Computed values

DFT (PBE) gives a Hg_In center (site 2 of 2) in orthorhombic AlIn3N2P2 [Cmm2, orthorhombic] (doped with 8.33% mercury) a length of lattice vector a of 7.307 Å, a b lattice parameter of 7.713 Å, a c of 5.436 Å, an avg. dopant–NN distance (4 neighbors) of 2.470 Å and a per-atom volume change ΔV/V0 of -0.011 %.